Simulation summary

According to DFT (r2SCAN), RhPtZn6 (space group Pmm2) has a Re(ε) at 633 nm of -8.4 and an ε2 at 633 nm of 16.

At the DFT (r2SCAN) level, WRhPt (space group Imm2) shows a Re(ε) at 633 nm of 12 and an ε2 at 633 nm of 34.

At the DFT (r2SCAN) level, RuOF (space group P21/c) shows a Re(ε) at 633 nm of 2.0 and an ε2 at 633 nm of 7.4.

According to DFT (r2SCAN), CeScSi-type GdTiGe has a Re(ε) at 633 nm of 5.0 and an ε2 at 633 nm of 18.

According to r2SCAN+rVV10, rock-salt neodymium antimonide has a Re(ε) at 633 nm of 7.8 and an ε2 at 633 nm of 11.

At the DFT (r2SCAN) level, Ca3Cu4Al4 (space group I-43m) shows a Re(ε) at 633 nm of -9.4 and an ε2 at 633 nm of 21.

According to DFT (r2SCAN), La3Rh4Ge4 (space group I-43m) has a Re(ε) at 633 nm of 2.8 and an ε2 at 633 nm of 17.

At the r2SCAN+rVV10 level, Ca3LaSe4 (space group Cmmm) shows a Re(ε) at 633 nm of 2.8 and an ε2 at 633 nm of 0.77.

At the DFT (r2SCAN) level, HfSiP (space group P4/nmm) shows a Re(ε) at 633 nm of 9.5 and an ε2 at 633 nm of 10.

According to DFT (r2SCAN), Mg8Rh2In (space group C2/m) has a Re(ε) at 633 nm of -16 and an ε2 at 633 nm of 19.

According to r2SCAN+rVV10, LaY2Bi3 (space group P-3m1) has a Re(ε) at 633 nm of 9.9 and an ε2 at 633 nm of 12.

According to DFT (r2SCAN), MgZn2-type W2Ni3Si has a Re(ε) at 633 nm of 2.8 and an ε2 at 633 nm of 27.

At the DFT (r2SCAN) level, CaPtGa3 (space group I4mm) shows a Re(ε) at 633 nm of -16 and an ε2 at 633 nm of 20.

At the DFT (r2SCAN) level, niobium diphosphide (NbP2) (space group C2/m) shows a Re(ε) at 633 nm of 19 and an ε2 at 633 nm of 17.

At the r2SCAN+rVV10 level, Bi2Cu2ScO4S2 (space group I4/mmm) shows a Re(ε) at 633 nm of 7.3 and an ε2 at 633 nm of 0.67.

According to DFT (r2SCAN), Ta3Mo2Au (space group P4/mmm) has a Re(ε) at 633 nm of 5.1 and an ε2 at 633 nm of 33.

According to DFT (r2SCAN), La2YPt2AgIn3 (space group Amm2) has a Re(ε) at 633 nm of -4.6 and an ε2 at 633 nm of 17.

According to DFT (r2SCAN), TiVW (space group Imma) has a Re(ε) at 633 nm of -0.41 and an ε2 at 633 nm of 35.

According to DFT (r2SCAN), PdZnAl3 (space group Cmce) has a Re(ε) at 633 nm of -18 and an ε2 at 633 nm of 46.

According to DFT (r2SCAN), CaMgPt4 (space group F-43m) has a Re(ε) at 633 nm of -6.4 and an ε2 at 633 nm of 17.

At the DFT (r2SCAN) level, Pd2CuZn3 (space group P4/mmm) shows a Re(ε) at 633 nm of -13 and an ε2 at 633 nm of 7.4.

According to DFT (r2SCAN), CaRu2Ga3 (space group P6/mmm) has a Re(ε) at 633 nm of 1.7 and an ε2 at 633 nm of 11.

According to DFT (r2SCAN), TaMoPt6 (space group Pmm2) has a Re(ε) at 633 nm of 10 and an ε2 at 633 nm of 33.

At the DFT (r2SCAN) level, Sc8Ru2Pd (space group Imm2) shows a Re(ε) at 633 nm of 4.0 and an ε2 at 633 nm of 19.